Simulation summary

Calculations on the (010) surface of InGa2P2Sb [Cm] (4.1 Å film) with PBEsol+D3 (remark: doubtful: it includes the strain energy of another functional's geometry) yield a specific surface energy of 0.67 J/m^2.